Q: What does r2SCAN meta-GGA give for Ag2Ca3F8 in P2/m, No. 10?
A: The V/N is 18 Å3/atom.

Q: What does DFT-LDA give for a neutral Ta vacancy in Pt3TaCa2Si4 in P-4m2, No. 115 (40-atom cell)?
A: The average DOS within approximately ±0.4 eV of the Fermi level is 0.448 states/eV per atom.

Q: What does r2SCAN meta-GGA give for the La2GeS5 (100) surface in Pbam, No. 55 (7.7 Å film)?
A: The electron affinity is 5.4 eV.

Q: What does r2SCAN+rVV10 give for a neutral Mo vacancy in MoNi7 in Fm-3m (32-atom cell, Ni-rich)?
A: The E_f is 1.0 eV.